First-principles data

Q: What does DFT (r2SCAN) give for Mn2Ba2OSe2F2(101) surface [#139] (half a plane of MnO termination above Ba)?
A: The position of filled surface states above the valence band edge is 0.12 eV, the E_CBM − E_SS (lowest unoccupied surface state) is 0.29 eV and the half the trace of the surface stress tensor (tensile positive) is 0.6 N/m.

Task: estimate the hybrid DFT (HSE06) result for a nitrogen–hydrogen defect pair (N_P–H_i) in GaP.
Answer: spin magnetic moment in the +1 charge state 0 μB, spin magnetic moment in the 0 charge state 1 μB and spin magnetic moment in the -1 charge state 0 μB

Task: estimate the DFT (r2SCAN) result for Fe2Cu2Sr3O5S2(101) surface [#139] (half a plane of Sr termination above O).
Answer: local moment on the iron atoms nearest the surface 3.51 μB

Task: estimate the DFT (r2SCAN) result for the (100) surface of YbCoC2 [Amm2] (ending in half a plane of Yb over CoC2).
Answer: half the trace of the surface stress tensor (tensile positive) 0.3 N/m

Task: estimate the hybrid DFT (HSE06) result for InAg2BS4(102) surface [#82] (S termination above Ag2InBS2, from the bulk band edges).
Answer: ionization energy 6.3 eV

Q: What does DFT (r2SCAN) give for Sn4Cu4Y3(011) surface [#71] (YCu termination above Sn)?
A: The half the trace of the surface stress tensor (tensile positive) is -0.1 N/m.

Task: estimate the DFT (r2SCAN) result for NbGaO4(010) surface [#12] (NbGaO4 termination above NbGaO4).
Answer: surface energy per unit area 1.0 J/m²

Task: estimate the hybrid DFT (HSE06) result for a gadolinium dopant on a tungsten site in MoWSe4 [#187] (remark: further charges may be stable; 4f levels left out).
Answer: (0/-1) level relative to the valence band maximum 0.46 eV and (0/-1) level's depth below the conduction band minimum 0.96 eV